- antiperovskite tetramanganese nitride in Pm-3m, No. 221: r2SCAN ωp 3.24 eV, RMS Fermi velocity 3.36 ×10⁵ m/s, interconnect figure of merit ρλ 16.7 ×10⁻¹⁶ Ω m², spin polarization of the current 14 %
- lanthanum ditelluride in Pma2, No. 28: r²SCAN+rVV10 mean Bader atomic volume of lanthanum 22.7 Å^3, mean Bader atomic volume of tellurium 36.7 Å^3